AgO (C2/c) | PBEsol | rigidity modulus: 21 GPa | E: 57 GPa
Fe2CoNi3Pt3 (#5) | r2SCAN | formation energy per atom: -0.19 eV/atom